crystal, system, theory, remark, harmonic wavenumber [cm-1], anharmonic wavenumber (Morse estimate) [cm-1], harmonic wavenumber with D in place of H [cm-1]
H-covered Si(001)-2×1, "band of the antisymmetric B-H stretch of BH2 bonded to Ge and Si (one mode per cell) at the reacting site after the step BH3(g) + H* → BH2* + H2(g) (at a surface Ge atom next to Si), 2.4 nm² cell", r²SCAN+rVV10, the product may have lower forms, 2661, 2559, 1989